DFT results

r²SCAN gives the V_{C}× defect in diamond (C) (54-atom cell) a mean radial displacement of the defect's first coordination shell (positive outward) of 0.122 Å and a largest displacement magnitude among host-lattice atoms of 0.122 Å.

HSE06 predicts that the (101̄0) surface of FeCoSi (space group P6̄2m) (5.1 Å film) (remark: doubtful: it includes the strain energy of another functional's geometry) has a γ_surf of 2.35 J/m².

r²SCAN gives the Fᵢ× defect in ordered BaZr₀.₅Ti₀.₅O₃ (space group Fm3̄m) (30-atom cell, from the pure elements) a defect formation enthalpy ΔH_f of 0.45 eV.

r²SCAN gives the (101) surface of Ca₄InSb (space group P4/mmm) (4.3 Å film) a valence band maximum below the vacuum level of 2.49 eV.